DFT results

With DFT-r2SCAN, we obtain for rhombohedral SrMg4GeSb2 (R-3m, no. 166) an average volume per atom of 27.0 Å^3/atom.
With r2SCAN+rVV10, we obtain for orthorhombic Pb2OIF (Cmme, no. 67) a density of 8.20 g/cc, an energy above the convex hull of competing phases of -48 meV per atom and a cohesive energy of the solid of 3.88 eV/atom.
With r2SCAN+U, we obtain for U3O8 (Cmmm) an enthalpy of formation of -3.37 eV/atom. In the lab, U3O8 (Amm2) shows a formation enthalpy of -854 kcal/mol (298 K).
Calculations on rhombohedral intermetallic Rb4Au5 (R-3m, no. 166) with DFT-PBEsol yield a magnetic moment of 0.00 μ_B/atom.
Calculations on rhombohedral magnesium vanadium tungsten boride (MgVWB6) (R3m, no. 160) with DFT-PBE yield a magnetic moment of 0.00 μ_B/atom.
With DFT-r2SCAN, we obtain for LiCo2H2 (P-3m1) a density of 5.47 g/cc, a cohesive energy of the solid of 3.25 eV/atom and a total DOS at the Fermi energy of 0.326 per eV per atom.
With DFT-r2SCAN, we obtain for orthorhombic intermetallic BaMg2CdPb2 (Amm2, no. 38) an enthalpy of formation of -0.37 eV/atom.
With DFT-HSE06, we obtain for tetragonal silver selenide (Ag2Se) (P4212, no. 90) a calculated bandgap of 0.42 eV. In the lab, Ag2Se (β, orthorhombic, P212121) shows a band gap of 0.15 eV (bulk).
With DFT-HSE06, we obtain for hexagonal potassium scandium indium selenide (KSc2InSe4) (P63/mmc, no. 194) a calculated Eg (direct) of 2.32 eV.
Calculations on BaPbAu4S4 (C2) with optB86b-vdW yield a magnetic moment of 0.00 μ_B/atom.
With HSEsol, we obtain for KCdBr3 (Pnma) an enthalpy of formation of -1.38 eV/atom.
Calculations on monoclinic potassium copper manganese telluride (K3CuMn2Te4) (Cm, no. 8) with DFT-r2SCAN yield a largest atomic magnetic moment of 4.32 μ_B, a magnetization of 0.00 T and an energy of the lowest non-ferromagnetic order relative to the ferromagnetic state of -63 meV per magnetic atom.